diffusion Monte Carlo on cohesion (with LDA's fixed nodes) run on LiP (space group P2₁/c) finished: E_coh (DMC) = 3.07 eV/atom